Calculated properties

We ran HSE on monoclinic Cs2Ga2As2O (C2/m) and found that its theoretical band gap is 1.7 eV.